Calculations on N3O2Zr8 (R-3m, #166) with r2SCAN yield an E_form of -1.74 eV/atom.
With r2SCAN, we obtain for AgMg3 (P6_3/mmc, #194) an E_form of -0.11 eV/atom.
Calculations on LaAs2 (P21/c) with HSE06 yield an E_form of -1.21 eV/atom.
With r2SCAN, we obtain for AsTl12 (Im-3, #204) an E_form of 0.03 eV/atom.
With r2SCAN, we obtain for CaCo9Lu2 (R-3m, #166) an E_form of -0.07 eV/atom.
With r²SCAN+rVV10, we obtain for Al6Fe5 (I4/mmm, #139) an E_form of -0.19 eV/atom.
Calculations on Bi2Mg4O9 (P-3c1, #165) with r²SCAN0 yield an E_form of -2.00 eV/atom.
With r²SCAN+rVV10, we obtain for MgO4Te (P2_1/c, #14) an E_form of -1.84 eV/atom.
Calculations on CdHg2O6S (P-1, #2) with r²SCAN+rVV10 yield an E_form of -1.15 eV/atom.
With HSE06, we obtain for Ag4Bi2O5 (Pnna) an E_form of -0.53 eV/atom.
With r2SCAN, we obtain for NdTiGe (P4/nmm) an E_form of -0.75 eV/atom.
With r2SCAN, we obtain for Ag2MgS4Sn (P-42m, #111) an E_form of -0.65 eV/atom.
Calculations on AlSe6Ta2 (C2/m, #12) with r²SCAN+rVV10 yield an E_form of -0.86 eV/atom.
Calculations on InPr4Te3 (Pm-3m, #221) with r²SCAN+rVV10 yield an E_form of -1.47 eV/atom.
With vdW-DF-cx, we obtain for S2TeTl6 (P31m, #157) an E_form of -0.30 eV/atom.
Calculations on ZrBi2 (I4/mmm) with r²SCAN+rVV10 yield an E_form of -0.30 eV/atom.
Calculations on CsDyS2 (P6_3/mmc, #194) with r²SCAN+rVV10 yield an E_form of -2.18 eV/atom.
With r²SCAN+rVV10, we obtain for LaY3Se4 (R-3m) an E_form of -2.10 eV/atom.
With r2SCAN, we obtain for MgZr8 (I4/mmm, #139) an E_form of 0.05 eV/atom.
With HSE06+D3, we obtain for AgIn2SbTe2 (I-4m2) an E_form of -0.23 eV/atom.
With HSE06, we obtain for AlCl4Se4 (Pca2_1, #29) an E_form of -0.83 eV/atom.
Calculations on Ca4MgSn3 (I4/mcm) with r²SCAN+rVV10 yield an E_form of -0.69 eV/atom.
With r²SCAN+rVV10, we obtain for Bi6O12W (R-3, #148) an E_form of -1.59 eV/atom.
With HSE06, we obtain for As3Mg2PSn2 (C2, #5) an E_form of -0.38 eV/atom.